According to r2SCAN, CaCuF6 (space group C2/m) has a DOS within ~0.2 eV of E_F of 0.226 states/eV per atom, a spin polarisation in the vicinity of the Fermi level of 99.98 % and a highest spin moment of any atom of 0.622 Bohr magnetons.
At the PET-OMat-S (machine-learned potential) level, orthorhombic Al2YLa (space group Amm2, orthorhombic) shows a formation energy per atom of -0.37 eV per atom.
At the r2SCAN+D4 level, C30H18 (space group C2/c) (at 2 GPa) shows a theoretical VBM–CBM gap of 1.20 eV.
At the HISS level, Ag5Au2 (space group I4/mmm) (-2% biaxial strain in the (100) plane) (remark: doubtful: the k-mesh, or the interpolation on it, may be too coarse) shows a DOS within ~0.2 eV of E_F of 0.198 states/eV per atom.